First-principles data

transition-state theory on r2SCAN+rVV10 predicts that the reaction C2H5* + H* → C2H6(g) (recombinative desorption) at two bonded surface atoms (Ga-C2H5 and Sb-H) on otherwise bare GaSb(110) (cell cross-section 1.58 nm² parallel to the surface) (remark: this method missed its lab check on barriers) has a log10(k/s⁻¹) at 400 °C of 3.6, a log10(k/s⁻¹) at 550 °C of 5.3 and a log10(k/s⁻¹) at 700 °C of 6.4.
HISS gives C incorporated on the O sublattice (CO) in MgO (M_tot = 1 μ_B at q = +5, M_tot = 0 μ_B at q = +4) (remark: it has rearranged away from the named sites; one charge is never the lowest (negative U); an unsure charge correction; such barriers missed their lab check, and real ones can be far lower) a classical barrier to hole trapping by the defect in charge state +4, from configuration-coordinate curves of 0.21 eV and an E_b (Marcus), hole capture, q = +4 of 0.20 eV.
transition-state theory on RPBE//r2SCAN+rVV10 predicts that the etch step (*O)SiF3 + HF(g) + HF(g) → *OH + HF(g) + SiF4(g) (HF breaking the last Si-O back bond, with a second HF as the proton's relay; once the site has reacted with 2 HF) on α-cristobalite SiO₂(101) at 4.9 NH₂/nm² (computational cell spanning 1.63 nm² in the surface plane) (remark: r2SCAN+rVV10 missed its lab check on barriers; a higher saddle may lie on the way; a lower path may exist; a proton is already shared or passed in the adsorbed state; other bonds change too; the surface is metastable, as it has a lower form) has a log10(k/s⁻¹) for barrier crossing from the adsorbed state at 25 °C of -18.1, a log10(k/s⁻¹) for barrier crossing from the adsorbed state at 250 °C of -4.7 and a log10(k/s⁻¹) for barrier crossing from the adsorbed state at 600 °C of 2.5.
rev-vdW-DF2 gives the band of the rock of CH3 bonded to Si (mixed with the antisymmetric Si-C stretch of CH3 bonded to Si; bend of OH bonded to two Hf; the 2nd highest in wavenumber of 3 such; 2 modes per cell) at the reacting site after the step O-H* + SiMe3(NMe2) → O-SiMe3* + HNMe2 on amorphous HfO₂ with a surface OH density of 6.7 nm⁻² (cell covering 1.2 square nanometres) (remark: such values missed their lab check in r2SCAN+rVV10; one small patch, and a learned potential made the glass; the product may have lower forms) an intensity-weighted mean harmonic frequency of 728 1/cm.
HSE06 on r2SCAN geometries gives an O atom (bonded to 2 In, 1 Ga and 1 Zn; 2.66 Å from the defect) at an O vacancy with one H 3.4 Å away (charge -1; as H on metal; the missing O was bonded to 1 In, 1 Ga and 2 Zn; the metals nearest to the vacant site are In at 1.4 Å, In at 2.1 Å, In at 2.1 Å, Zn at 3.0 Å and Ga at 3.4 Å) in a-In–Ga–Zn–O with cation ratio In:Ga:Zn = 4:2:3 (remark: such values missed their lab check; a learned potential made the glass; metals trap two of the electrons, and in HSE06 such forms are almost never as stable as charge +1) a C_Q (e²qQ/h) of ¹⁷O of 2.23 MHz.
LC-ωPBE-D3(BJ)/SMD//B3LYP-D4 predicts that the aqueous cleavage of the Si-O bond of Si(CH3)2(OH)-OH (a cluster model of a low-k organosilicate) by water (helped by H3PO4) (3 further explicit waters, etchant at 1 mol/L, direct path with no adduct) (remark: this method missed its lab check; the change with temperature is unreliable) has a log10 of the reaction rate per bond in 1/s from the Eyring equation at 80 °C with 1 M etchant of -1.5 and a log10 of the reaction rate per bond in 1/s from the Eyring equation at 160 °C with 1 M etchant of -0.5.
r2SCAN+rVV10 predicts that a gain peak (mostly the O-H stretch of OH bonded to Ga and Ti) in the infrared difference spectrum (after less before, reacting groups only, field normal to the surface, 20 cm-1 line width) of the step O-H* + TiCl4 → O-TiCl3* + HCl on amorphous InGaZnO₄ with a surface OH density of 6.9 nm⁻² (cell covering 1.2 square nanometres) (remark: such values missed their lab check in r2SCAN+rVV10; one small patch, and a learned potential made the glass; the product may have lower forms) has a band position (harmonic approximation) of 3686 1/cm.
RPBE on r2SCAN+rVV10 geometries gives one Pd atom on suspended single-layer 1T-ZrS₂ with a closest-spaced pair of V_S, one per face (remark: the same calculation in r2SCAN+rVV10 missed its lab check; the empty opening is metastable) an energy change from an adatom on the pristine sheet to the most stable site of -0.69 eV.
optB88-vdW//rev-vdW-DF2 gives NO adsorbed on Rh(111) precovered with 1.9 (Cp) per nm² (1.57 nm² cell) (remark: the same calculation in rev-vdW-DF2 missed its lab check on clean surfaces) a ΔE_ads (negative for stable adsorption) of -2.73 eV.
r2SCAN gives B at the Σ11 (332)[1-10] symmetric tilt grain boundary in bcc W (interstitial, 1.06 solute atoms per nm²) a minimum B–W separation of 2.15 Å, a Bader charge q_B of the B impurity of -1.06 e and a Δδ_n (normal expansion, relative to clean GB) of 0.09 Å.
r2SCAN molecular dynamics gives the recoil ejection of Ti from the surface of bare TiN(111), ending in Ti (kick along the outward normal to the Ti atom, which has 3 Ti-N bonds to the surface and is outermost, 0.93 nm² cell at 0 K) (remark: not checked against measurements; r2SCAN probably overstates the slab's magnetism; the free atom's calculated spin isn't the real one's) an estimated outward kinetic energy of the ejected Ti atom after a recoil of 7.34 eV of 0.31 eV and an estimated outward kinetic energy of the ejected Ti atom after a recoil of 9.763 eV of 2.77 eV.
r2SCAN ΔSCF on r2SCAN+rVV10 geometries predicts that a Ti atom (bonded to 4 F, and to Mo of the surface) of intact adsorbed TiF4 on pristine Mo(110) (areal coverage of 0.89 per square nanometer) (remark: its lab check passed, but had no case like this; its calibration, in a metal, may not carry over; less sure for a transition metal in a compound) has a binding energy of the Ti 2p3/2 photoemission line (zero at the Fermi level, calibrated using one measured line) of 455.47 eV.
r2SCAN+rVV10 gives the Ru/o-HfO₂/Ru stack in short circuit ((111)-oriented Pca2_1 film, (0001)-oriented metal) (6 cation planes thick, hcp Ru strained to fit the film, abrupt single-domain model, polarization counted from cubic fluorite, polarized from bottom to top, with one O vacancy just under cation plane 6 from the bottom (by its place in the cubic fluorite), on a site that is fourfold in the bulk, one per 45 Å², neutral cell, planes counted from the interface that the polarization points away from) (remark: not checked against measurements; the vacancy moved to another sort of site, and these values are for that one) a polar cation–anion off-centring along the film normal in cation layer 1 of 0.15 Å, a polar cation–anion off-centring along the film normal in cation layer 2 of 0.18 Å, a polar cation–anion off-centring along the film normal in cation layer 3 of 0.17 Å, a polar cation–anion off-centring along the film normal in cation layer 4 of 0.17 Å, a polar cation–anion off-centring along the film normal in cation layer 5 of 0.18 Å and a polar cation–anion off-centring along the film normal in cation layer 6 of 0.25 Å.
PBE0-D3(BJ)/SMD//B3LYP-D4 gives the solution reaction HF + TiF₃(OSi(OH)₃) → Si(OH)₄ + TiF₄ (solvent: water) (pure water as a continuum only, non-dissociated solutes at 1 mol/L) (remark: checked against only a few measurements; the continuum hydrates HF too weakly) a free energy of reaction ΔG_r (T = 25 °C) of -24.3 kJ/mol.
r2SCAN gives substitutional Bi neighboring F at an interstitial site (Bi_Si–Fᵢ) in Si (M_tot = 0 μ_B at q = +2, M_tot = 1 μ_B at q = +1) (remark: one charge is never the lowest (negative U); the pair isn't bound at some charges; from an extrapolated curve; such values missed their lab check) an E_rel (q = +1, from the q = +2 geometry) of 0.06 eV and a Huang-Rhys parameter for charge state +1, from the relaxed geometry of charge state +2 of 4.8.
r2SCAN on HSE06 geometries predicts that Ca incorporated on the Al sublattice neighboring H at an interstitial site (Ca_Al–Hᵢ) in alpha-Al₂O₃ in R-3c (charge +2, spin 1, about C1 symmetry, nucleus: Al with 6 O at 1.80 to 2.12 Å, 5.85 Å from the atom with the most spin) (remark: the sign means little, as η is near 1) has an e²qQ/h of ²⁷Al of -6.17 MHz.